First-principles data

U2CaSrO8 (#10) by HISS+SOC (remark: doubtful: it includes the strain energy of another functional's geometry) → energy of mixing ΔE_mix (reference states: SrUO4 and CaUO4, both in space group R-3m) 7.071 meV/atom